Simulation summary

vdW-DF2 gives C$_2$H$_2$ on clean Cu(111) (undissociated, 1.14 molecules/nm²) a closest bonding distance of adsorbate C to surface Cu of 2.08 angstrom.